Calculated properties

We ran DFT (r2SCAN) on Ba3BiO9Sn2 (P-3m1, no. 164) and found that its shear modulus is 87.0 GPa, its Young's modulus is 217 GPa, its Poisson ratio is 0.25, its density is 7.41 g/cm³, its hydrostatic bulk modulus is 143 GPa and its universal anisotropy index is 0.04.
When KNp3O12Tl2 (R-3m, no. 166) is calculated with DFT (r2SCAN), the r2SCAN gap without the coupling is 0.87 eV.
When Cs2Tl3Sb (C2/c) is calculated with DFT (r2SCAN), the volume is 44 Å³ per atom.
When AgCuF4 (I4/mcm) is calculated with DFT (r2SCAN), the r2SCAN gap without the coupling is 0.24 eV.
When diiodine pentoxide (P21/c, no. 14) is calculated with DFT (r2SCAN), the calculated gap slope with log volume is -0.01 eV and the calculated least direct gap slope with log volume is -0.05 eV.
We ran DFT (r2SCAN) on Ba2In2Zn3 (C2/m, no. 12) and found that its quadrupole coupling size (In) is 124 MHz and its highest NQR line (In) is 20.2 MHz.
When Ba2InGe3 (Cm) is calculated with DFT (r2SCAN), the field gradient Vzz (In) is 0.67 ×10²¹ V/m², the field gradient's asymmetry (In) is 0.17, the quadrupole coupling size (In) is 12.5 MHz and the highest NQR line (In) is 2.08 MHz.
We ran DFT (r2SCAN) on VFeGe (C2/m) and found that its volume is 13 Å³ per atom.
When NbO7Y3 (C2221, no. 20) is calculated with r2SCAN shifted to the HSE06 gap, the refractive index at long wavelengths is 2.03, the electronic permittivity is 4.13, the refractive index at 589 nm is 2.07, the birefringence at long wavelengths is 0.064, the birefringence at 589 nm is 0.071 and the Abbe number is 34.
We ran DFT (r2SCAN) on Li2Se4SmTm (P2/m, no. 10) and found that its volume is 23 Å³ per atom.
When Ag6ZnGa (P-1) is calculated with DFT (r2SCAN), the mean Bader charge (Ag) is -0.11 e, the mean Bader charge (Zn) is 0.33 e and the mean Bader charge (Ga) is 0.31 e.
We ran DFT (r2SCAN) on Ag2F8Hg (P4/mcc, no. 124) and found that its hole mass (in the ab plane) is 3.3 m_e and its hole mass (along c) is 2.5 m_e.
When C8H10K2O10 (P21/c, no. 14) is calculated with r2SCAN+rVV10, the field gradient Vzz (K) is 2.05 ×10²¹ V/m², the field gradient's asymmetry (K) is 0.68, the quadrupole coupling size (K) is 2.99 MHz and the highest NQR line (K) is 1.61 MHz.
When BaSr3Te4 (Pm-3m, no. 221) is calculated with r2SCAN+rVV10, the nearest neighbours (Ba–Te) is 3.38 Å and the nearest neighbours (Sr–Te) is 3.38 Å.
When C20H22B2N2O14 (P-1, no. 2) is calculated with r2SCAN+rVV10, the mean Bader basin volume (C) is 8.9 Å³, the mean Bader basin volume (H) is 3.4 Å³, the mean Bader basin volume (B) is 1.9 Å³, the mean Bader basin volume (O) is 17.1 Å³ and the mean Bader basin volume (N) is 12.9 Å³.
When AgAlGeO4 (I-4, no. 82) is calculated with DFT (r2SCAN), the energy above hull is 63 meV/atom, the cohesive energy is 5.06 eV/atom and the density is 4.50 g/cm³.
We ran DFT (r2SCAN) on C2Hf4InMg (P-6m2, no. 187) and found that its formation energy is -0.7 eV per atom.
We ran DFT (r2SCAN) on CGa2Mn6 (P4/mmm, no. 123) and found that its mean interband ε2 from 800 to 2500 nm is 26.
When CsMo3S3 (P63/m) is calculated with DFT (r2SCAN), the states at the Fermi level is 0.008 per eV per atom.
We ran DFT (r2SCAN) on AsCuSe3Sr (P21/m, no. 11) and found that its mean Bader charge (Sr) is 1.50 e, its mean Bader charge (Cu) is 0.29 e, its mean Bader charge (As) is 0.72 e and its mean Bader charge (Se) is -0.84 e.
When MnRh2Sr2 (Immm, no. 71) is calculated with DFT (r2SCAN), the elastic constant (C11) is 108 GPa, the elastic constant (C12) is 60.9 GPa, the elastic constant (C13) is 35.6 GPa, the elastic constant (C22) is 94.2 GPa, the elastic constant (C23) is 38.0 GPa and the elastic constant (C33) is 96.6 GPa.
When CdHPd3 (Pm-3m, no. 221) is calculated with DFT (r2SCAN), the nearest neighbours (Pd–H) is 2.02 Å and the nearest neighbours (Pd–Cd) is 2.85 Å.
We ran DFT (r2SCAN) on Fe3IrTi2 (P63/mmc, no. 194) and found that its reflectance (450 nm) is 53 %, its reflectance (550 nm) is 56 %, its reflectance (633 nm) is 61 % and its reflectance (650 nm) is 62 %.
We ran DFT (r2SCAN) on Ir2PtTi3 (Cmmm, no. 65) and found that its mean Bader basin volume (Ti) is 9.2 Å³, its mean Bader basin volume (Ir) is 20.8 Å³ and its mean Bader basin volume (Pt) is 20.9 Å³.
We ran DFT (r2SCAN) on Mg2Rh3Y (P-3m1, no. 164) and found that its states at the Fermi level is 0.48 per eV per atom.
When CrF6MoTl (C2/c, no. 15) is calculated with r2SCAN+U, the largest spin moment within a sphere is 3.16 μB.
We ran DFT (r2SCAN) on BaCrO6Os (P312, no. 149) and found that its field gradient Vzz (Ba) is -5.21 ×10²¹ V/m², its field gradient's asymmetry (Ba) is 0.00, its quadrupole coupling size (Ba) is 29.7 MHz, its highest NQR line (Ba) is 14.9 MHz, its field gradient Vzz (Cr) is -1.85 ×10²¹ V/m² and its field gradient's asymmetry (Cr) is 0.00.
We ran DFT (r2SCAN) on Bi2InZr4 (I-42d, no. 122) and found that its volume is 24 Å³ per atom.
We ran DFT (r2SCAN) on AlLa2Mg16 (R3m, no. 160) and found that its wavelength (dip in reflectance) is 470 nm and its reflectance (dip in reflectance) is 70 %.
When AgAsBiO5 (C2/c, no. 15) is calculated with DFT (r2SCAN), the field gradient Vzz (As) is -1.47 ×10²¹ V/m², the field gradient's asymmetry (As) is 0.55, the quadrupole coupling size (As) is 11.1 MHz and the highest NQR line (As) is 5.80 MHz.
When KScCrCl6 (C2/c) is calculated with r2SCAN+U+rVV10, the volume is 27 Å³ per atom.
We ran DFT (r2SCAN) on Ag4Zn3Ga (P4/mmm) and found that its states at the Fermi level per eV per atom of its element (Ag 4d) is 0.035, its states at the Fermi level per eV per atom of its element (Zn 3d) is 0.004, its states at the Fermi level per eV per atom of its element (Ga 4s) is 0.11 and its states at the Fermi level per eV per atom of its element (Ga 4p) is 0.32.